First-principles data

| formula | case | method | remark | ΔE relative to the preferred form with site symmetry mm2 [eV] | ⟨dNN⟩ around Tc [angstrom] | displacement of the Tc atom from its ideal lattice site [angstrom] | magnetic moment per impurity atom [μB] |
|---|---|---|---|---|---|---|---|
| 2H-WSe2 (P63/mmc) with Tc on 4.17% of the W sites (6.7×10²⁰ cm⁻³) | bulk layered crystal, periodic array of neutral dopants, at the undoped r2SCAN+rVV10 lattice, a competing form, site symmetry -6m2 | r²SCAN+rVV10 | not checked against measurements | 0.09 | 2.513 | 0.00 | 0.70 |